First-principles data

1. (101) surface of α-cristobalite SiO2 with a single-silanol density of 4.9 nm⁻², C atom (in C6H20HfLaN3O2; bonded to 3 H and N; one of 5 alike) of the adsorbed product of the step La-O-H* + Hf(NMe2)4 → La-O-Hf(NMe2)3* + HNMe2 (earlier: LaCp3 binds at O-H and loses Cp as CpH, then H2O replaces the grafted group's Cp with OH, releasing CpH (twice)), adsorbed at an areal density of 0.61/nm²: PBEsol ΔSCF on r2SCAN+rVV10 geometries (remark: not checked against measurements; the product may have lower forms) ΔE_B(C 1s) vs. C bonded to 3 H and 1 N in Hf(NMe2)4(g) 0.09 eV